First-principles data

| compound | space group | case | theory | remark | result |
|---|---|---|---|---|---|
| monoclinic Al7BN8 | Cm, no. 8 | Fe replacing Al (FeAl), chemically ordered alloy, 4b site, 4 N neighbors, mean bond length 1.90 Å | r²SCAN | - | Bader charge of the Fe atom in charge state +3 1.55 e; Bader charge of the Fe atom in charge state +1 1.52 e; Bader charge of the Fe atom in charge state 0 1.50 e; Bader charge of the Fe atom in charge state -1 1.15 e; Bader charge of the Fe atom in charge state -2 0.65 e |
| rhombohedral perovskite lanthanum aluminate | - | Fe replacing Al (FeAl) | r²SCAN | this charge state isn't settled | Bader charge of the Fe atom in charge state +1 1.82 e |
| t-zirconia | - | Fe interstitial defect (Fe_i) | r²SCAN | - | Bader charge of the Fe atom in charge state -1 0.48 e |